At the DD-RSH-CAM level, CsHBrI [Pm, monoclinic] shows a theoretical band gap of 6.58 eV. At the r2SCAN meta-GGA level, Na4RaP2 [R-3m] (-1% uniaxial strain along [1-100]) shows a lowest optical phonon at the zone centre (negative if imaginary) of 56.58 cm⁻¹. At the DFT (PBEsol) level, MgTi3C [Pm-3m, cubic] (remark: without LO-TO splitting) shows a highest zone-center phonon frequency of 653 cm-1. According to MS-B86bl, BeCd2ZnTe4 [I-4, tetragonal] has a hole mass (harmonic mean over directions) of 0.237 m_e. According to rVV10, In2TeSe [Cm] (+3% uniaxial strain along [010], other dimensions held) (remark: doubtful: it relaxed to a cell whose proportions differ from the given one's by over 8%; without LO-TO splitting) has a highest zone-center phonon frequency of 183 cm-1. According to BEEF-vdW, SrAu2CuGe [Imm2, orthorhombic] has a formation energy of -0.39 eV/atom. At the DFT (PBEsol) level, Heusler MgNi2In [Fm-3m, cubic] (remark: doubtful: two programs disagree under PBEsol) shows an electron-phonon coupling constant λ of 0.244. According to r2SCAN meta-GGA, PdNiAuIn [Pmmm, orthorhombic] (-1% equibiaxial strain in (001)) has a density of states within about 0.2 eV of the Fermi level of 0.265 states/eV per atom, an energy relative to the unstrained cell of 2.177 meV/atom and a mean in-plane stress, positive in tension of -2.245 GPa.